Simulation summary

Crystal, Symmetry, Case, Theory, Result
Ti3Ni4Si4, Immm, -, r²SCAN, bulk modulus B 188 GPa
GaHf2N, P6_3/mmc, -, PBEsol, shear modulus G 110 GPa; Young's modulus (Y) 273 GPa
cementite-type Fe3B, -, "double counting: fixed, kelvin: 600", "r²SCAN+DMFT at 600 K with a fixed double counting, paramagnetic", PM-state E_gap (DMFT) 0.0 eV
Cr6DyGe6, Amm2, -, r²SCAN, shear modulus G 80 GPa; Young's modulus (Y) 182 GPa
ordered InAs0.25P0.75, Amm2, (124)-oriented surface, r²SCAN, surface energy per unit area 0.68 J/m^2
Mg3Ir4Sn, Im-3m, -, r²SCAN, magnetization M 0.00 μB per atom
Ti2HfN3, Immm, -, PBEsol, shear modulus G 180 GPa; Young's modulus (Y) 446 GPa
Ga7AgSi8O28, P1, -, r²SCAN, magnetization M 0.00 μB per atom
CaLa2Cu2Pb2As4, P-3m1, (0001) surface, r²SCAN, surface energy per unit area 0.12 J/m^2
CaGeO3, P2_1/c, -, HSE06, theoretical energy gap 5.16 eV
Bi15YO24, Pm, -, HSE06, theoretical band gap including spin-orbit coupling 2.44 eV
Co5Al6, P-3m1, -, r²SCAN, formation energy from the elements -0.45 eV/atom